First-principles data

r²SCAN predicts that LiCuCdGeS4 (Pc) has a net magnetic moment μ of 0.0 μ_B/atom.
r2SCAN+rVV10 gives Mg2ZnBeTe4 (magnesium zinc beryllium telluride) (I-4) a net magnetic moment μ of 0.0 μ_B/atom.
r²SCAN gives YMn2Si2 (yttrium manganese silicide) (I4/mmm) a net magnetic moment μ of 0.0 μ_B/atom.
HSE06 predicts that Ba2As2O7 (C2/c) has a net magnetic moment μ of 0.0 μ_B/atom.